DFT results

When V_O + 2 H near the a-Al2O3/a-InGaZnO4 interface (distance from interface 2 into the amorphous InGaZnO4: 1.6 Å) is calculated with DFT-HSE06 (remark: one site in one model; one charge is only metastable; the glass itself may hold the carrier; the passivant doesn't stay bonded at the defect; this method missed its lab check), the E(+2/0) − EV, with EV of amorphous InGaZnO4 is 3.33 eV.
We ran DFT-HSE06 on V_O + 2 H near the a-SiO2/a-InGaZnO4 interface (distance from interface 1 into the amorphous SiO2: 1.6 Å) (remark: one site in one model; one charge is only metastable; includes a wider rearrangement of the stack; its depth differs with its charge; this method missed its lab check) and found that its E(+2/+1) − EV, with EV of amorphous InGaZnO4 is 7.01 eV and its E(+2/0) − EV, with EV of amorphous InGaZnO4 is 3.56 eV.
When an O vacancy near the interface of amorphous HfO2 on amorphous InGaZnO4 (1.1 Å into the amorphous HfO2 from interface 1) is calculated with TASK (remark: one site in one model; one charge is only metastable; a nearby site is lower; a lower state of another sort isn't counted; a lower structure may be missing; the same calculation in HSE06 missed its lab check), the E(+2/+1) − EV, with EV of amorphous InGaZnO4 is 3.06 eV.